Computed values

| Formula | Space group | Case | Theory | Result |
|---|---|---|---|---|
| orthorhombic YLuO3 (yttrium lutetium oxide) | No. 62 | -1.5% biaxial strain in the (100) plane | r2SCAN meta-GGA | maximum distance from Lu to its first-shell neighbors 2.235 angstrom; lattice strain perpendicular to the (100) planes 1.014 % |
| monoclinic Lu6Se5 (lutetium selenide) | No. 12 | -0.8% biaxial strain in the (001) plane | r2SCAN meta-GGA | maximum distance from Lu to its first-shell neighbors 2.897 angstrom; lattice strain perpendicular to the (001) planes 0.853 % |